Calculated properties

Compound	Symmetry	System	Method	Remark	Result
GaAl3N4	P-43m	N on Al's site	HSE06 hybrid DFT	-	transition level above valence band (+2/+1) 1.38 eV; transition level below conduction band (+2/+1) 3.25 eV; transition level above valence band (+1/0) 2.35 eV; transition level below conduction band (+1/0) 2.28 eV; transition level above valence band (0/-1) 2.75 eV; transition level below conduction band (0/-1) 1.88 eV
low-temperature germanium disulfide	Fdd2	sulfur interstitial (S_i)	r²SCAN+rVV10 with HSE06 band edges	further charges may be stable; From another starting structure this defect rearranged the whole cell, so a lower form exists, its energies are upper limits, and its levels may be wrong	transition level above valence band (+2/+1) 0.84 eV; transition level below conduction band (+2/+1) 2.69 eV; transition level above valence band (+1/0) 0.84 eV; transition level below conduction band (+1/0) 2.68 eV
beta-Si3N4	P63/m	C on Si's site next to interstitial O	r2SCAN meta-GGA	C_Si–O_i(-4) can rearrange into a lower defect; some electrons of C_Si–O_i(-4) may be the host's own; C_Si–O_i(-4) may not be converged; C_Si–O_i can rearrange into a lower defect	transition level above valence band (-2/-4) 4.57 eV
W3Se4S2	P-6m2	selenium-on-tungsten antisite defect (Se_W), site 2h at 1/3 2/3 0.32	r²SCAN+rVV10 with HSE06 band edges	further charges may be stable; The perfect crystal gains by a distortion that a defect or a carrier set off in another calculation, so it is probably unstable at 0 K, and these numbers are for the undistorted form	transition level above valence band (0/-1) 1.00 eV; transition level below conduction band (0/-1) 0.07 eV
theta-aluminum oxide	-	aluminum-site vacancy (V_Al)	PBE0	the host may rearrange around v_Al(+1)	transition level above valence band (+1/0) 1.25 eV
ZnBeTe2	Pmn21	tellurium interstitial (Te_i)	HSE06 hybrid DFT	-	transition level above valence band (+1/0) 0.24 eV; transition level below conduction band (+1/0) 2.39 eV; transition level above valence band (0/-2) 2.35 eV; transition level below conduction band (0/-2) 0.28 eV
lithium hafnate	C2/c	oxygen-site vacancy (V_O), site 8f at 0.23 0.42 0.51	DD-RSH-CAM	further charges may be stable	transition level above valence band (+2/+1) 4.88 eV; transition level below conduction band (+2/+1) 2.80 eV; transition level above valence band (+1/0) 5.61 eV; transition level below conduction band (+1/0) 2.06 eV; transition level above valence band (0/-2) 7.03 eV; transition level below conduction band (0/-2) 0.64 eV
BiSnBS4	P21	tin-site antimony (Sb_Sn)	HSE06 hybrid DFT	-	transition level above valence band (+1/-1) 1.50 eV; transition level below conduction band (+1/-1) 0.56 eV